Q: What does r2SCAN+rVV10 and r2SCAN give for pharmacolite (CaHAsO$_4$·2H$_2$O) (remark: signs depend on the cell's orientation)?
A: The piezoelectric strain coefficient (d31) is 1.2 pC/N, the piezoelectric strain coefficient (d32) is 1.2 pC/N, the piezoelectric strain coefficient (d33) is -4.9 pC/N and the piezoelectric strain coefficient (d35) is 5.4 pC/N.

Q: What does r2SCAN meta-GGA give for Sr2P2S6 (space group P21/c) (at 300 K)?
A: The frequency below which heat is carried in 100 nm grains (50%) is 40 cm-1 and the frequency below which heat is carried in 100 nm grains (90%) is 93 cm-1.